formula, symmetry, functional, volume [A^3/atom]
NbMnRu2 intermetallic, "C2/m, No. 12", DFT (PBEsol), 14